Computed values

When gaseous In(NH2) is calculated with PBE0-D3(BJ), the In-N bond distance, center to ligand is 2.075 Å, the q(In) of the central atom, IAO is 0.44 e and the Bader charge of the central In atom is 0.62 e.
When the first intermediate in the cleavage of the In–N bond of the InN cluster model In(OH)2(H2O)-NHIn(OH)2(H2O) by H3PO4 in aqueous solution (3 further explicit waters, etchant at 1 mol/L, a path on which the metal first binds the new group; at this point: with the bond whole and a new group other than water on the metal) is calculated with B3LYP-D4/C-PCM, the r(In–N_leaving) is 2.159 Å.
When gaseous In(NHMe)3⁻ (doublet, anion of: tris(methylamido)indium) is calculated with ωB97X-D3(BJ), the r(In-N) (center to ligand) is 2.129 Å and the N–In–N angle is 106 degrees.
When the InN model cluster In(OH)F(H2O)-NHIn(OH)2(H2O) at the first transition state of its indium–nitrogen bond cleavage by HCl in aqueous medium (3 further explicit waters, etchant at 1 mol/L, its parts already together, a path on which the metal first binds the new group; at this point: In-Cl forms) is calculated with B3LYP-D4/C-PCM, the r(In–N_leaving) is 2.180 Å, the magnitude of the imaginary frequency ν‡ is 48 cm^-1, the In-Cl distance (forming bond) is 3.411 Å and the angle between the forming bond and the leaving-group bond is 144 degrees.
When the second transition state in the aqueous cleavage of the In-N bond of In(OH)2(H2O)-NHIn(OH)2(H2O) (a cluster model of InN) by H2O2 (keeping its O-O bond) (3 further explicit waters, etchant at 1 mol/L, a path on which the metal first binds the new group; at this point: In-N breaks) is calculated with B3LYP-D4/C-PCM, the r(In–N_leaving) is 2.910 Å and the magnitude of the imaginary frequency ν‡ is 91 cm^-1.
When gaseous In(NMe2) (name: (dimethylamido)indium) is calculated with ωB97X-D3(BJ), the In–N separation is 2.073 Å.
When the first transition state in the aqueous cleavage of the In-N bond of In(OH)2(H2O)-NHIn(OH)2(H2O) (a cluster model of InN) by HF with H3O⁺ (3 further explicit waters, etchant at 1 mol/L, its parts already together, a path on which the metal first binds the new group; at this point: In-F forms) is calculated with B3LYP-D4/C-PCM, the r(In–N_leaving) is 2.203 Å, the magnitude of the imaginary frequency ν‡ is 92 cm^-1, the In-F distance (forming bond) is 2.845 Å and the angle between the forming bond and the leaving-group bond is 82 degrees.
We ran B3LYP-D4/C-PCM on the transition state in the aqueous cleavage of the In-N bond of InCl2(H2O)-NH2 (a cluster model of InN) by OH⁻ (3 further explicit waters, etchant at 1 mol/L, hydrolysis; at this point: In-N breaks) and found that its r(In–N_leaving) is 3.141 Å and its magnitude of the imaginary frequency ν‡ is 120 cm^-1.